First-principles data

- (2×1)-reconstructed Si0.5Ge0.5(100) surface with each dimer atom capped by a single H, band of the Si-H stretch of SiH bonded to three Ge (one mode per cell) at the reacting site before the step Si-H* + HfCl4 → Si-HfCl3* + HCl, 1.2 nm² surface cell: rev-vdW-DF2 (remark: not checked against measurements; one random arrangement of the alloy) out-of-plane IR intensity per cell 18 km/mol
- aqueous-phase conversion of [In(H2O)6]³⁺ to [In(SO3)(H2O)5]⁺ by uptake of SO3²⁻ and loss of H2O, ligand, in any protonation state: sulfite: r²SCAN-D4/SMD//B3LYP-D4 with no outer waters (remark: the same calculation in ωB97M-V/SMD missed its lab check; the method's mean absolute error on like measurements is 8.8 log units) base-10 logarithm of the binding constant K at 25 °C 25.9
- substitutional Rh at the Al site 4.4 Å below the Al/Ir-terminated IrAl(110) surface: rev-vdW-DF2 height of Rh relative to the top atomic plane of the clean surface -4.38 Å, Rh displacement from the ideal lattice site 0.02 Å, nearest Rh–Ir separation 2.61 Å, nearest Rh–Al separation 2.96 Å, q_Bader(Rh) -0.10 e, maximum host-atom displacement 0.08 Å
- aqueous-phase dissociation according to [Ag(C3H4N2)(H2O)3]⁺ ⇄ H⁺ + [Ag(C3H4N2)(OH)] + 2 H2O, ligand, in any protonation state: pyrazole: r²SCAN-D4/SMD//B3LYP-D4 with no outer waters and a literature proton hydration energy (remark: the same calculation in ωB97M-V/SMD missed its lab check; the method's mean absolute error on like measurements is 4.0 log units) acid ionization constant (pK_a) at 25 °C 6.9
- carbon–arsenic neutral-atom pair in isolation, lowest electronic state found, relative to the separated-atom limit: scalar-relativistic r²SCAN (remark: not checked against measurements) V(r = 1.5 Å) -3.748 eV
- W2C (space group P-31m), Ru migration by the vacancy mechanism, on W's site, paired with a vacancy of W: r2SCAN (remark: not checked against measurements; activation energies built on it missed their lab check) activation energy for migration in the [001] direction 3.02 eV, E_m (3D), upper bound 3.18 eV, maximum saddle-point energy of the dopant-moving jumps, with the lowest dopant–vacancy pair as zero 2.34 eV
- hexagonal La2O3, substitutional Zn on the La site (Zn_La), charge -1, atom: O with 1 Zn at 2.14 Å and 4 La at 2.32 to 3.22 Å, 2.1 Å from the defect: PBEsol ΔSCF on r²SCAN geometries (remark: such values missed their lab check) O 1s core-level shift relative to the same site in the perfect crystal 0.00 eV, O 1s core-level shift with respect to the site-averaged pristine bulk value 0.13 eV
- gas-phase dissociation BMe(OH)2 → B(OH)2 + CH3: r²SCAN-D4//ωB97X-D3(BJ) (remark: not checked against measurements) ΔE_diss(0 K) 4.15 eV
- amorphous In-Zn-O with In:Zn = 1:3, Zn atom (neighbours O at 1.98, 1.98 and 2.06 Å; H at 1.64 Å; nearest metal Zn at 2.88 Å; 1.64 Å from the defect) at an O vacancy holding two H (charge 0; as two H on metals; the missing O was bonded to 1 In and 3 Zn; nearest metals Zn at 2.1 Å, Zn at 2.1 Å, Zn at 2.3 Å, In at 2.3 Å and Zn at 3.2 Å): HSE06 on r²SCAN geometries (remark: such values missed their lab check; a learned potential made the glass) ⁶⁷Zn quadrupole coupling C_Q (eQV_zz/h) 20.0 MHz, asymmetry parameter η of the electric field gradient tensor 0.60
- adsorbed H atom on the Si-terminated tetragonal MoSi2(112) surface precovered with 9.7 Si atoms/nm², supercell area of 1.24 nm²: rev-vdW-DF2 (remark: the surface itself rearranges; the layer has a lower arrangement that the search missed) smallest bond length between H of the adsorbate and Si of the surface 1.50 Å
- amorphous InGaZnO4 of low density (5.53 g/cm³), O atom (bonded to 2 In and 2 Zn; 3.39 Å from the defect) at an O vacancy (charge 0; the missing O was bonded to 2 In and 1 Ga; nearest metals In at 1.9 Å, In at 2.0 Å, Ga at 2.9 Å, Zn at 3.9 Å and Zn at 4.0 Å): LAK on r²SCAN geometries (remark: such values missed their lab check; a learned potential made the glass) ¹⁷O quadrupolar coupling constant C_Q 2.79 MHz
- gas-phase reaction MoO2Et2 → MoO2Et + Et: ωB97M-V//PBE0-D3(BJ) bond dissociation enthalpy, ΔH_298 254.9 kJ/mol, reaction free energy at 298 K and 1 bar 202 kJ/mol, reaction free energy at 500 K and 1 bar 164 kJ/mol, reaction free energy at 700 K and 1 bar 127 kJ/mol
- aqueous-phase [AuI2]−, linear coordination, spin singlet: B3LYP-D4/C-PCM with no outer waters zero-point vibrational energy (ZPVE) 2.5 kJ/mol, harmonic wavenumber of the Au–ligand breathing mode (symmetric stretch) 138 cm⁻¹, CN_Au 2
- fluorinated (-111) surface of monoclinic HfO2 with 18.3 F atoms per nm², C atom (bonded to H, N and C; one of 2 alike) of intact adsorbed pyridine, 0.76 nm⁻² coverage: r²SCAN ΔSCF on r²SCAN+rVV10 geometries (remark: its lab check passed, but had no case like this; the surface is metastable, as it has a lower form; a bond of the surface opens) binding energy E_b of the carbon 1s level with respect to the vacuum level of the surface without adsorbates (calibrated to one measured line) 292.16 eV
- surface reaction CH2CNHC_ads → CH2CNC_ads + H_ads on single-crystal Ni(111): r²SCAN+rVV10//rev-vdW-DF2 (remark: not checked against measurements) reaction energy E_rxn, non-interacting separate adsorbates -0.09 eV
- W (space group #229), isolated [100] wire in vacuum, 0.62 nm in diameter,, 6 atoms/cell: PBEsol + non-self-consistent spin-orbit coupling on rescaled r²SCAN geometries density of states at the Fermi level 1.29 states/(eV atom)
- SiO2/GaN (polar faces), mean line of the regular Ga atoms inside the GaN in a stack: PBEsol on HSE06 geometries (remark: one small model of the interface) σ(ΔE_B) over atoms for Ga 2p (initial state) 0.11 eV
- amorphous TiO2 with 4.1 OH per nm², reaction Ru(tmm)(CO)3 → Ru(tmm)(CO)2* + CO (Ru(tmm)(CO)3 = tricarbonyl(trimethylenemethane)ruthenium) at a full inhibitor layer of acetic acid (bound by AcOH + OH* → C2H3O2* + H2O; 4.1 per nm²), 1.46 nm² cell: r²SCAN+rVV10 (remark: an unconfirmed saddle; one patch of a glass that a learned potential made) Ru–O distance of the forming or breaking bond in the activated complex 2.74 Å, Ru–C distance of the forming or breaking bond in the activated complex 2.84 Å
- HNEt2 adsorbed on amorphous Al2O3 with 7.2 OH per nm², not dissociated, surface concentration 0.90E14 cm-2: r²SCAN+rVV10 (remark: not checked against measurements; one small patch, and a learned potential made the glass; the surface is metastable, as it has a lower form) E_slab+ads − E_slab − E_ads,free -1.46 eV
- O interstitial in an amorphous In-Zn mixed oxide (In:Zn = 5:1 by moles of metal), site forming a peroxide in charge state 0, one O bonded to Zn (1.95 Å) and In (2.36 Å), the other to Zn (2.12 Å) and In (2.15 Å): r2SCAN (remark: a learned potential made the glass; not checked against measurements, and a related check on crystals missed; a single hole may be bound too weakly; one site in one model) effective two-electron correlation energy (U_eff) -0.47 eV
- reaction GaF2Br⁺(g) → GaF2⁺(g) + Br(g): ωB97M-V//ωB97X-D3(BJ) (remark: not checked against measurements) D(0 K) 1.41 eV
- reaction MoH((CH3)3CN)2Cl* → Mo((CH3)3CN)2Cl* + H* on Mo(110): rev-vdW-DF2 (remark: this method puts whole depositions too far uphill; a ligand is bound by another atom than usual) reaction energy E_rxn, non-interacting separate adsorbates 0.36 eV
- a-SiO2 with a surface OH coverage of 4.1 per nm², reaction [C5H15N2Si]* + Ru(tmm)(CO)3 → [C5H15N2Si]Ru(tmm)(CO)2* + CO (Ru(tmm)(CO)3 = tricarbonyl(trimethylenemethane)ruthenium) at a full inhibitor layer of tris(dimethylamino)(methyl)silane (bound by SiMe(NMe2)3 + H* → SiC5H15N2* + C2H7N; 1.4 per nm²), less one molecule per cell,, surface cell area 1.45 nm², p = 10 Pa: transition-state theory on optB88-vdW//r²SCAN+rVV10 (remark: not checked against measurements; an unconfirmed saddle; one patch of a glass that a learned potential made; the slab has a lower form; with estimated vibrations) log10(r_net / s⁻¹) per site at 150 °C, competing reactions neglected -19.5, log10(r_net / s⁻¹) per site at 250 °C, competing reactions neglected -16.1, log10(r_net / s⁻¹) per site at 350 °C, competing reactions neglected -13.7
- hydrogenation of the surface acac ligand to Hacac* by NH3*, leaving NH2*, on Pt(111), Hacac: acetylacetone (enol), acac: acetylacetonate: optB88-vdW//rev-vdW-DF2 (remark: the same calculation in rev-vdW-DF2 missed its lab check; the barrier may be too low, as DFT didn't follow the whole path) activation barrier from reactants adsorbed at infinite separation 0.97 eV
- gallium atom replacing sulfur in a free-standing 2H-MoS2 monolayer: rev-vdW-DF2 q at E_F = E_VBM + E_g/2 0.00 e
- V_O+2H complex in a-InGaZnO (In:Ga:Zn = 1:1:4), avg. over sites: DD-PBE0 + transition-state theory with r²SCAN prefactors (remark: a learned potential made the glass; not checked against measurements) log10 rate constant (s⁻¹) at 100 °C for M–H → M′–H transfer over the lowest barrier, q = 0 2.4, log10 rate constant (s⁻¹) at 250 °C for M–H → M′–H transfer over the lowest barrier, q = 0 5.4, log10 rate constant (s⁻¹) at 400 °C for M–H → M′–H transfer over the lowest barrier, q = 0 7.0
- (Y + V)-doped rutile TiO2 (8-f.u. cell, Ti sites substituted with 1 Y and 1 V), lowest-energy configuration found, relaxed at zero stress, space group Cm, ideal rutile axes a ≤ b, single domain, clamped, 0 K: r²SCAN+rVV10 with PBEsol's Born charges and ε∞ (remark: this method missed its lab check; functionals give different forms of the rutile cell; the cell is polar, so this may be a frozen ferroelectric's response; undoped rutile TiO2 comes out much too soft) secant permittivity along c between ±1 MV/cm 75.5, ΔP_c at 1 MV/cm (E ∥ c, stiffer sense) 6.59 μC/cm², stored energy density at 1 MV/cm along c (stiffer field polarity) 3.27 J/cm³, change in c-axis polarization on applying 1 MV/cm along c with the softer polarity 6.61 μC/cm², energy stored per unit volume at 1 MV/cm with the field along c in the more easily polarised sense 3.29 J/cm³
- bare Ru(0001), (1-ethyl-1,4-cyclohexadiene)(ethylbenzene)ruthenium adsorbed on a full inhibitor layer of (dimethylamino)trimethylsilane (bound by SiMe3(NMe2) → SiC5H14N* + ½ H2; 1.9 per nm²), 1.57 nm² cell: r²SCAN+rVV10 shortest distance from the molecule's C to an inhibitor's H 2.57 Å, precursor Ru height relative to the top of the undisturbed layer (highest heavy atom) 2.7 Å, net Bader charge of the adsorbed molecule 0.00 e
- beta-N4Si3, C-P pair (C_Si–P_Si), charge 0, spin 1/2, about C1 symmetry, nucleus: Si with 4 N at 1.72 to 1.74 Å, 2.52 Å from the atom with the most spin: DD-PBE0 on HSE06 geometries (remark: the isotropic part lacks core polarization) isotropic part of the ²⁹Si hyperfine tensor -70.9 MHz, silicon-29 dipolar hyperfine coupling constant (A∥ − A_iso)/2 -3.85 MHz
- clean (010) face of orthorhombic NiSi (Pnma, shortest axis b), F atom (bonded to Si of the surface) of reacted hexafluorobutadiene (split into C4F5 (on Ni and Si) and F (on Si)), 0.89 nm⁻² coverage: PBEsol ΔSCF on r²SCAN+rVV10 geometries (remark: not checked against measurements; the thin slab distorts; the surface is metastable, as it has a lower form; other products may be lower) chemical shift ΔE_b of the F 1s photoelectron line against C4F6 vapour (F on C, 1.35 Å from its non-hydrogen neighbour) once the substrate's work function before adsorption is added -3.98 eV
- manganese–tungsten neutral-atom pair in isolation, lowest electronic state found, relative to the separated-atom limit: scalar-relativistic LDA (remark: not checked against measurements) V(r = 0.7 Å) 667.1 eV, V(r = 0.8 Å) 367.5 eV, V(r = 0.9 Å) 206.8 eV
- gas-phase dissociative electron attachment e⁻ + SiMe(NMe2)3 → SiMe(NMe2)2 + NMe2⁻: PBE0-D3(BJ)//ωB97X-D3(BJ) (remark: not checked against measurements) reaction threshold energy from thermochemistry at 0 K 3.55 eV